First-principles data

bare Ru(0001), Cl atom (in ClSi; bonded to Si) of reacted SiH3Cl (split into ClSi (on Ru) and 3 × H (on Ru)), coverage 0.99 per nm² / PBEsol ΔSCF on r²SCAN+rVV10 geometries (remark: its lab check passed, but had no case like this; other products may be lower) / core-level Cl 2p3/2 binding energy (from the Fermi level, calibrated to one measured line): 199.12 eV